We ran DD-r2SCAN on Ba at the Hf position paired with Sn at the Hf position in monoclinic hafnium(IV) oxide (P2₁/c, No. 14) (lowest-energy structure taken separately for each charge) (remark: not checked against measurements) and found that its minimum principal component of the elastic dipole tensor, charge state -2, Fermi level at the valence band maximum (positive for expansion) is 19.2 eV, its elastic dipole P_mid (intermediate eigenvalue, positive for outward expansion of the crystal), charge -2, EF = VBM is 25.3 eV and its most positive principal value of the elastic dipole tensor for charge state -2, Fermi level pinned at the VBM (positive for an expansive defect) is 44.9 eV.